Computed values

Crystal & Symmetry & System & Theory & Remark & Result \\
\hline
Pb2CsF5 & I4/mmm, No. 139 & O_{F} center (4-fold site), substitution level 1/20 & PBEsol & doubtful & total spin moment per cell 0.333 μB; largest atomic spin magnetic moment 0.114 μB \\
Al5PtIr4(110) surface & P4/mmm, No. 123 & 4.1 Å slab & r2SCAN & - & work function 5.09 eV \\